DFT results

We ran GGA-PBEsol on Si substituting for As in Ca5As3 (P63/mcm) (8.33% Si) and found that its density of states within about 0.4 eV of the Fermi energy is 0.269 states/eV per atom.
When a neutral Ge-on-Mg antisite in Mg3CuAl3Ge2 (P31m) (27-atom cell) is calculated with r²SCAN, the mean outward relaxation of the nearest neighbours around the defect is -0.001 Å and the largest displacement of a host atom is 0.037 Å.
When neutral antisite cobalt on the gallium sublattice in full-Heusler HfCo<sub>2</sub>Ga (32 atoms per supercell, pure elements as reference) is calculated with r²SCAN, the E<sub>f</sub> is 1.27 eV.
We ran vdW-DF-cx on the monoclinic Cs<sub>2</sub>OsO<sub>2</sub>F<sub>4</sub> (010) surface (#12) (thickness t = 6.3 Å) and found that its calculated E<sub>g</sub> is 1.21 eV.
We ran HSE06 on the (10-10) surface of Ti3MoAl2 (P-3m1) (15.4 Å film) and found that its density of states within about 0.2 eV of the Fermi energy is 0.383 states/eV per atom.
We ran LDA on the monoclinic Ga<sub>2</sub>Al<sub>3</sub>N<sub>5</sub> (100) surface (#12) (thickness t = 9.8 Å) and found that its electron affinity (EA) is 3.11 eV.
When nickel on the germanium site in A15 Nb<sub>3</sub>Ge (#223) (1 out of 8) is calculated with mBEEF, the density of states within about 0.4 eV of the Fermi energy is 1.044 states/eV per atom.
We ran r2SCAN+D3(BJ) on trigonal Sr<sub>2</sub>MgS<sub>3</sub> (#164) and found that its m<sub>e</sub>* is 0.43 m0.
We ran HSE12s on monoclinic In<sub>2</sub>Al<sub>2</sub>N<sub>3</sub>P (#6) and found that its density of states within about 0.4 eV of the Fermi energy is 0.026 states/eV per atom.
We ran r²SCAN on the tetragonal YMnAu<sub>4</sub> (110) surface (#123) (thickness t = 10.0 Å) and found that its ⟨d<sub>NN</sub>⟩ is 2.834 Å, its height difference between the highest and lowest nuclei in the film is 8.003 Å and its minimum nearest-neighbour distance is 2.751 Å.
We ran LDA on tetragonal CoCuSn<sub>4</sub> (#123) and found that its density of states within about 0.4 eV of the Fermi energy is 0.479 states/eV per atom.
When Cd3Hg3Zn2Se8 (Cmm2) is calculated with r2SCAN+D3(BJ), the calculated width of the largest electronic gap close to E<sub>F</sub> is 0.484 eV and the calculated E<sub>LUMO</sub> − E<sub>HOMO</sub> is 0.484 eV.
When orthorhombic Ta<sub>3</sub>MoS<sub>6</sub>Se<sub>2</sub> (#44) is calculated with r²SCAN, the density of states within about 0.4 eV of the Fermi energy is 0.497 states/eV per atom.
When the monoclinic Zr<sub>4</sub>NiS<sub>8</sub> (100) surface (#12) (thickness t = 4.2 Å) is calculated with r²SCAN, the surface energy is 1.09 J/m².
When bismuth on the copper site in chalcopyrite CuGaTe<sub>2</sub> (#122) (1 out of 8) is calculated with PET-MAD-S 1.6 (machine-learned potential), the substitutional energy is 2.22 eV.
When the tetragonal Mg<sub>6</sub>AuGa (100) surface (#139) (thickness t = 4.9 Å) is calculated with HSE06 (remark: doubtful), the density of states within about 0.2 eV of the Fermi energy is 0.333 states/eV per atom.